Computed values

At the r²SCAN on HSE06 geometries level, C on N's site next to Mg on B's site in h-BN (space group P63/mmc) (at the measured lattice, charge +1, spin 1/2, about Cs symmetry, nucleus: B with 3 N at 1.44 Å, 1.44 Å from the atom with the most spin, mean of 2 alike) shows an e²qQ/h for ¹¹B of 3.74 MHz and a ∫(ρ↑ − ρ↓) dV over the atom's Voronoi cell of 0.003 electrons.